At the DFT-LDA level, rock-salt MgO with 4 Be for Mg in 16 formula units (one quasi-random cell, (001) film at +1% biaxial strain, space group P1, pseudocubic axes a ≤ b) (remark: the same calculation in PBEsol on the r2SCAN+rVV10 structure missed its lab check) shows an ε_∞ along a of 3.15, a b-axis optical permittivity of 3.16 and an optical-frequency dielectric constant for E ∥ c of 3.13. At the r²SCAN level, an O atom (bonded to 4 In; 2.67 Å from the defect) at an O vacancy (charge 0; the missing O was bonded to 4 In; nearest metals In at 1.6 Å, In at 2.1 Å, In at 2.1 Å and In at 2.7 Å) in amorphous In2O3 (remark: not checked against measurements; a learned potential made the glass; it may ionize in a larger cell; with the core hole its sign may differ) shows an O 1s binding energy shift without final-state effects, relative to the O average in the defect-free film of -0.01 eV and a ΔE_B(O 1s, initial state) with respect to the same site in the defect-free cell of 0.09 eV. At the HSE level, an O vacancy holding one H in amorphous In-Ga oxide (In:Ga = 1:5) (mean over 9 sites with 1 In + 2 Ga around the site) (remark: a learned potential made the glass; not checked against measurements) shows a min. single-hop energy barrier for hydroxyl formation from H bound to metal, charge state +1 of 1.36 eV. At the transition-state theory on HSE06-D3(BJ)//r2SCAN+rVV10 level, the reaction O-[C2H6ClSi]* + MoCl5 → O-MoCl4* + [C2H6ClSi]Cl at a full inhibitor layer of dichlorodimethylsilane (bound by SiMe2Cl2 + H* → SiC2H6Cl* + HCl; 2.8 per nm²) on amorphous SiO2 with 4.1 OH per nm² (1.45 nm² cell, gas at 10 Pa) (remark: not checked against measurements; an unconfirmed saddle; one patch of a glass that a learned potential made; the slab has a lower form; with estimated vibrations) shows a log10 of the site-normalised net rate (s⁻¹) at 250 °C, parallel reactions not considered of -21.9, a log10 of the site-normalised net rate (s⁻¹) at 400 °C, parallel reactions not considered of -17.5 and a log10 of the site-normalised net rate (s⁻¹) at 550 °C, parallel reactions not considered of -14.6. According to rev-vdW-DF2, SiF2 adsorbed on the NiSi (010) facet terminated by nickel and silicon (b axis shortest, c axis longest) (remark: some starts fell apart, so it may be short-lived) has an adsorption zero-point energy difference, adsorbed minus free state of 0.06 eV, a net Bader charge of the adsorbate of -0.12 e, a work-function difference between the surface with and without the adsorbate, one adsorbate per 1.16 nm² of 0.33 eV and a largest harmonic frequency of the adsorbed species of 852 cm^-1. According to rev-vdW-DF2, adsorbed Al(CH3)3Cl on W(110) (remark: a bond is so stretched that an adsorbate may be little more than its pieces; some starts fell apart, so it may be short-lived) has a shortest Al–W bond length between adsorbate and surface of 2.67 Å, a shortest C–W bond length between adsorbate and surface of 2.34 Å, a shortest H–W bond length between adsorbate and surface of 2.01 Å, a shortest Cl–W bond length between adsorbate and surface of 2.55 Å, a C–H bond distance in the adsorbate of 1.17 Å and a longest Al–C bond in the adsorbed species of 2.04 Å. According to RPBE//rev-vdW-DF2, the reaction Ru(dmbd)(CO)3* + O* → Ru(CO)3* + CH3C(CH2)C(CH2)(CH3)O* on Ru(10-11) (dmbd: 2,3-dimethylbutadiene) (remark: this method puts whole depositions too far uphill; a ligand is bound by another atom than usual) has a ΔE_r (each adsorbed species calculated separately) of 0.81 eV. According to r²SCAN, an In atom (neighbours O at 2.09, 2.09, 2.21 and 2.27 Å; nearest metal In at 3.10 Å; 1.9 Å from the defect) with the most spin in its sphere at an O vacancy (charge +1; the missing O was bonded to 2 In and 1 Zn; nearest metals In at 1.9 Å, In at 2.2 Å, Zn at 2.5 Å, Ga at 3.4 Å and Ga at 3.6 Å) in amorphous InGaZnO4 (remark: a learned potential made the glass; this form is never the stable one in HSE06) has an integrated s spin density within the atom's PAW sphere of 0.116 electrons, a spin-up minus spin-down p occupancy of the atom's PAW sphere of 0.072 electrons and a spin-up minus spin-down d occupation in the atom's PAW sphere of 0.002 electrons.